Mg2TiS4 [Cmmm]
functional: the RPA on the rivals' mixture (on r2SCAN's orbitals)
energy relative to the competing phase assemblage in the random-phase approximation: 27 meV atom⁻¹

Ge2IrO6 [P-421m]
functional: the RPA on the rivals' mixture (on r2SCAN's orbitals)
energy relative to the competing phase assemblage in the random-phase approximation: 36 meV atom⁻¹

MnNbN [P4/nmm]
functional: the RPA on the rivals' mixture (on r2SCAN's orbitals)
energy relative to the competing phase assemblage in the random-phase approximation: 77 meV atom⁻¹

RbSr2AsI2 [P-3m1]
functional: the RPA on the rivals' mixture (on r2SCAN's orbitals)
energy relative to the competing phase assemblage in the random-phase approximation: 10 meV atom⁻¹

Cu2ScGaS4 [I-4]
functional: the RPA on the rivals' mixture (on r2SCAN's orbitals)
energy relative to the competing phase assemblage in the random-phase approximation: 95 meV atom⁻¹

AlAsO4 [P3121]
functional: the RPA on the rivals' mixture (on r2SCAN's orbitals)
energy relative to the competing phase assemblage in the random-phase approximation: -88 meV atom⁻¹

Be3CrN4 [Pmn21]
functional: the RPA on the rivals' mixture (on r2SCAN's orbitals)
energy relative to the competing phase assemblage in the random-phase approximation: 198 meV atom⁻¹